First-principles data

At the r2SCAN level, Ta2AuZn in P4mm shows a Ta 5d partial density of states at the Fermi level per eV per Ta atom of 0.81, an Au 5d partial density of states at the Fermi level per eV per Au atom of 0.11 and a Zn 3d partial density of states at the Fermi level per eV per Zn atom of 0.013.

At the r2SCAN level, Mg8PtIn5 in I-4m2 shows a Pt 5d partial density of states at the Fermi level per eV per Pt atom of 0.15, an In 5s partial density of states at the Fermi level per eV per In atom of 0.11 and an In 5p partial density of states at the Fermi level per eV per In atom of 0.47.

At the r2SCAN level, Pd<sub>8</sub>AuSb<sub>2</sub> in Cm shows a Pd 4d partial density of states at the Fermi level per eV per Pd atom of 0.35, an Au 5d partial density of states at the Fermi level per eV per Au atom of 0.16, a Sb 5s partial density of states at the Fermi level per eV per Sb atom of 0.080 and a Sb 5p partial density of states at the Fermi level per eV per Sb atom of 0.50.

According to r2SCAN+rVV10, PtSe<sub>4</sub> in P2<sub>1</sub>/c has a Pt 5d partial density of states at the Fermi level per eV per Pt atom of 0.25 and a Se 4p partial density of states at the Fermi level per eV per Se atom of 0.18.

At the r2SCAN level, TaNb6Pd in I4/mmm shows a Ta 5d partial density of states at the Fermi level per eV per Ta atom of 0.87, a Nb 4d partial density of states at the Fermi level per eV per Nb atom of 0.66 and a Pd 4d partial density of states at the Fermi level per eV per Pd atom of 0.26.

According to r2SCAN, Hf<sub>4</sub>CTe<sub>5</sub> in C2/m has a Hf 5d partial density of states at the Fermi level per eV per Hf atom of 0.66, a C 2p partial density of states at the Fermi level per eV per C atom of 0.049, a Te 5s partial density of states at the Fermi level per eV per Te atom of 0.005 and a Te 5p partial density of states at the Fermi level per eV per Te atom of 0.35.

According to r2SCAN, MgRhGe<sub>2</sub> in Cmcm has a Rh 4d partial density of states at the Fermi level per eV per Rh atom of 0.43, a Ge 4s partial density of states at the Fermi level per eV per Ge atom of 0.072 and a Ge 4p partial density of states at the Fermi level per eV per Ge atom of 0.29.

At the r2SCAN level, WMoRhPt in Pmmm shows a W 5d partial density of states at the Fermi level per eV per W atom of 0.59, a Mo 4d partial density of states at the Fermi level per eV per Mo atom of 0.98, a Rh 4d partial density of states at the Fermi level per eV per Rh atom of 0.43 and a Pt 5d partial density of states at the Fermi level per eV per Pt atom of 0.25.

According to r2SCAN, CaYRh<sub>2</sub> in P4/mmm has a Ca 3d partial density of states at the Fermi level per eV per Ca atom of 0.19, an Y 4d partial density of states at the Fermi level per eV per Y atom of 0.39 and a Rh 4d partial density of states at the Fermi level per eV per Rh atom of 0.22.

At the r2SCAN level, FeAuSb<sub>4</sub> in P2<sub>1</sub>/c shows a Fe 3d partial density of states at the Fermi level per eV per Fe atom of 0.83, an Au 5d partial density of states at the Fermi level per eV per Au atom of 0.070, a Sb 5s partial density of states at the Fermi level per eV per Sb atom of 0.025 and a Sb 5p partial density of states at the Fermi level per eV per Sb atom of 0.31.

At the r2SCAN level, Ba<sub>5</sub>LaPd<sub>4</sub> in C2/m shows a Ba 5d partial density of states at the Fermi level per eV per Ba atom of 0.60, a La 5d partial density of states at the Fermi level per eV per La atom of 0.58, a La 4f partial density of states at the Fermi level per eV per La atom of 0.070 and a Pd 4d partial density of states at the Fermi level per eV per Pd atom of 0.035.

At the r2SCAN level, HgCd<sub>2</sub> in I4/mmm shows a Hg 5d partial density of states at the Fermi level per eV per Hg atom of 0.008 and a Cd 4d partial density of states at the Fermi level per eV per Cd atom of 0.003.

According to r2SCAN, ScHf in R-3m has a Sc 3d partial density of states at the Fermi level per eV per Sc atom of 0.80 and a Hf 5d partial density of states at the Fermi level per eV per Hf atom of 0.98.

At the r2SCAN level, BaZn<sub>2</sub>SnGe in I4mm shows a Ba 5d partial density of states at the Fermi level per eV per Ba atom of 0.14, a Zn 3d partial density of states at the Fermi level per eV per Zn atom of 0.006, a Sn 5s partial density of states at the Fermi level per eV per Sn atom of 0.014, a Sn 5p partial density of states at the Fermi level per eV per Sn atom of 0.25, a Ge 4s partial density of states at the Fermi level per eV per Ge atom of 0.016 and a Ge 4p partial density of states at the Fermi level per eV per Ge atom of 0.21.

According to r2SCAN, Y<sub>8</sub>RuIn<sub>2</sub> in C2/m has an Y 4d partial density of states at the Fermi level per eV per Y atom of 0.79, a Ru 4d partial density of states at the Fermi level per eV per Ru atom of 0.24, an In 5s partial density of states at the Fermi level per eV per In atom of 0.016 and an In 5p partial density of states at the Fermi level per eV per In atom of 0.20.

At the r2SCAN+rVV10 level, Ni3PtSe8 in R-3m shows a Ni 3d partial density of states at the Fermi level per eV per Ni atom of 0.35, a Pt 5d partial density of states at the Fermi level per eV per Pt atom of 0.062 and a Se 4p partial density of states at the Fermi level per eV per Se atom of 0.28.